{"compound": "CoNiSn4", "space_group": "R-3m", "method": "BEEF-vdW", "formation enthalpy [eV per atom]": -0.09}
{"compound": "MgPt2Ga", "space_group": "I4/mmm", "method": "r²SCAN", "average volume per atom [Å3/atom]": 14.9}
{"compound": "In3AsS2Se4", "space_group": "Cm", "method": "MACE-MPA-0+D3(BJ) (machine-learned potential)", "remark": "without LO-TO splitting", "top zone-centre optical mode [cm⁻¹]": 252}
{"compound": "CaMgIn", "space_group": "I4/mmm", "method": "r2SCAN+SOC", "calculated bandgap energy [eV]": 0.00}
{"compound": "ordered PbZnS1.5Te0.5", "space_group": "R3m", "system": "constrained to the Cd2Zn2S3Te lattice", "method": "SevenNet-l3i5 (machine-learned potential)", "lowest zone-centre optic mode frequency (negative when imaginary) [cm⁻¹]": -40.08}
{"compound": "ordered Sc0.5Al0.5N", "space_group": "I4_1/amd", "system": "ε_biax = -0.75% in the (001) plane", "method": "HSE06", "calculated bandgap energy [eV]": 2.07}
{"compound": "anticotunnite lithium sulphide", "method": "r2SCAN+D3(BJ)-ATM", "formation enthalpy [eV per atom]": -1.52, "lab value": "Li2S (Fm-3m): formation enthalpy -446 kJ/mol (298 K)"}
{"compound": "W2RuNi", "space_group": "Pmm2", "system": "+2% uniaxial strain along [001], other dimensions held", "method": "r²SCAN", "remark": "without LO-TO splitting", "top zone-centre optical mode [cm⁻¹]": 230}
{"compound": "K3H2F", "space_group": "I4/mmm", "method": "HSE06", "lowest zone-centre optic mode frequency (negative when imaginary) [cm⁻¹]": 80.82}
{"compound": "WTaRuNi", "space_group": "Pmmm", "method": "PET-OMat-S (machine-learned potential)", "formation enthalpy [eV per atom]": -0.09}
{"compound": "CoMoCu", "space_group": "P4/nmm", "method": "EAM (force field)", "lowest zone-centre optic mode frequency (negative when imaginary) [cm⁻¹]": 111.6}
{"compound": "Pd4AuSn", "space_group": "C2/m", "system": "uniaxial strain ∥ [001]: -1.5%", "method": "HSEsol", "average volume per atom [Å3/atom]": 15.5}